In experiments on MoC (NaCl type, Fm-3m), the band gap is 0 eV (a metal, no gap). According to HSE12s+SOC, MoC (P63/mmc) has a calculated E_gap of 0.00 eV. At the hybrid DFT (HSE06) level, BaCr2O5 (Pmmn) (+4.5% strain applied along the [001] axis) shows an atomic volume of 14.5 Å³ per atom. Measurements on unstrained Zn2GeO4 (willemite, R-3) find a band gap of 4.6 eV. According to r2SCAN+D3(BJ), willemite-type Zn2GeO4 (-1% strain applied along the [0001] axis) has a calculated E_gap of 2.77 eV. According to DFT (r2SCAN), BaSrO4 (C2/m) has a median energy of optical excitations of 10.35 eV. At the MS-PBEl level, NbSn2S6 (C2/m) (on the lattice of VSn2S6) shows a DOS within ~0.2 eV of EF of 0.207 states/eV per atom. According to DFT (PBEsol), Mg4Ta2Pd3Ir3 (P4/mmm) has a heat of formation of -0.48 eV per atom. At the hybrid DFT (HSE06) level, FeCuSi (Cmcm) (at p = 16 GPa) shows a total magnetic moment per atom of 0.00 μB per atom. According to PET-OMat-S (machine-learned potential), Ga3AlN2P2 (Pm) has a Debye temperature from elastic constants of 511.8 K. At the MS-B86bl level, Ba4Pt2AuZn (P-6m2) ((11-20)-plane biaxial strain: +2.4%) shows a DOS within ~0.2 eV of EF of 0.715 states/eV per atom. At the DFT-LDA level, Ag2GeS2Te (Imm2) (under +4.5% shear between [001] and [100]) (remark: doubtful: the gap is so narrow that the bands may be crossed or inverted) shows a calculated minimum vertical band gap of 0.125 eV. According to DFT (PBEsol), MoPt3 (Pm-3m) ((001)-plane biaxial strain: -0.75%) has a mass density of 18.86 g/cm^3, an average nearest-neighbor distance ⟨dNN⟩ of 2.753 Å, a shortest Pt–neighbor distance in the first coordination shell of 2.753 Å, a maximum distance from Pt to its first-shell neighbors of 2.775 Å and a lattice strain Δd/d0 of the (001) planes of 0.880 %. At the hybrid DFT (HSE06) level, BaLaFeTaO6 (I-4) (remark: doubtful: the run may have ended in a false, metastable or unconverged electronic or spin state) shows a calculated E_gap of 0.00 eV. At the PBEsol+DMFT level, TiScBr6 (R-3) shows a largest long-lived d-shell local moment in the paramagnetic state of 1.003 μB and a maximum equal-time d-shell moment of 1.442 μB. According to hybrid DFT (HSE06), Ti6W5Ru (Immm) (remark: doubtful: it includes the strain energy of another functional's geometry) has a heat of formation of 0.00 eV per atom. According to CHGNet 0.3.0 (machine-learned potential), BaTiV2O8 (P-3m1) has an atomic volume of 16.5 Å³ per atom. In experiments on FePd3 (Cu3Au type, Pm-3m), the saturation moment per atom is 1.09 μB (0 K, ordered state). According to DFT-LDA, FePd3 (Pmmn) (90° spin spiral) has a total magnetic moment per atom of 0.00 μB per atom.